First-principles data

* aqueous Ge-O scission with HCl as the etching species (Ge(OH)-OGeOH cluster for GeO), 3 additional explicit water molecules, 1 M preassociated etchant, associative pathway: ωB97M-V/SMD//B3LYP-D4 (remark: this method missed its lab check; no saddle was found, so a constrained structure stands in for it) electronic energy of the first transition state (Ge-O bond formation) relative to the separated reactants -46.0 kJ/mol
* wet-etch reaction in which aqueous HF₂⁻ breaks the Si-Si bond of silicon modeled as a Si(SiH₃)F₂-SiH₃ cluster, no further explicit waters, etchant at 1 mol/L, associative path: ωB97M-V/SMD//B3LYP-D4 (remark: this method missed its lab check; no saddle was found, so a constrained structure stands in for it; with so few waters the separated reactants lie too high, so the etchant seems too reactive) electronic energy of the first transition state (Si-F bond formation) relative to the separated reactants -21.9 kJ/mol
* the aqueous cleavage of the Si-N bond of SiF3-NHBH2 (a cluster model of SiBN) by HF2⁻, 3 further explicit waters, etchant at 1 mol/L, associative path: ωB97M-V/SMD//B3LYP-D4 (remark: this method missed its lab check; no saddle was found, so a constrained structure stands in for it) electronic energy of the first transition state (Si-F bond formation) relative to the separated reactants -28.8 kJ/mol
* NH₂O⁻-induced splitting of Si(OSiH₃)₂(OH)-OSiH₃ (SiO₂ model cluster) at its Si–O bond under aqueous conditions, 3 additional explicit water molecules, 1 M etchant, associative mechanism: ωB97M-V/SMD//B3LYP-D4 (remark: this method missed its lab check) electronic energy of TS1 (Si–O bond formation and 2 H transfers) relative to the separated reactants -37.9 kJ/mol
* silicon–carbon bond cleavage by the F⁻ ion in water for SiC or SiCO modeled as the cluster SiF₃-C(SiH₃)₃, 3 additional explicit water molecules, 1 M etchant, associative mechanism: ωB97M-V/SMD//B3LYP-D4 (remark: this method missed its lab check; no saddle was found, so a constrained structure stands in for it) electronic energy of the first transition state (Si-F bond formation) relative to the separated reactants -22.0 kJ/mol, ΔEel of the Si–C bond-breaking transition state TS3 vs. separated reactants 6.2 kJ/mol
* OH⁻-induced splitting of SiF₃-OSi(OH)₃ (SiO₂ model cluster) at its Si–O bond under aqueous conditions, 4 additional explicit water molecules, 1 M etchant, associative mechanism: ωB97M-V/SMD//B3LYP-D4 (remark: this method missed its lab check; the vibrations don't confirm a saddle) electronic energy of the first transition state (Si-O bond formation) relative to the separated reactants -97.0 kJ/mol
* Ge–Si bond oxidation by H₂O₂ in aqueous solution for the Ge(OSiH₃)₂(SiH₃)-SiH₃ cluster model of SiGe beneath its native oxide, 3 more waters included explicitly, 1 mol dm⁻³ etchant, oxidation proceeds stepwise: ωB97M-V/SMD//B3LYP-D4 (remark: this method missed its lab check) electronic energy of TS1 (Si–O bond formation and 2 H transfers) relative to the separated reactants 21.7 kJ/mol, electronic energy of the first intermediate relative to the separated reactants (with the bond whole) 17.1 kJ/mol, electronic energy of the second intermediate relative to the separated reactants (with the bond broken and nothing in its place) -9.3 kJ/mol, electronic energy of the third transition state relative to the separated reactants (Ge-O forms, O-O breaks and 2 H transfers) 29.7 kJ/mol
* the aqueous cleavage of the In-As bond of In(OH)2(H2O)-AsH2 (a cluster model of InAs) by acid hydrolysis with H3O⁺, 3 further explicit waters, etchant at 1 mol/L, hydrolysis: ωB97M-V/SMD//B3LYP-D4 (remark: this method missed its lab check; includes the metal's uptake of water; the metal may hold too few waters) electronic energy of the first transition state relative to the separated reactants (3 H transfers) -7.5 kJ/mol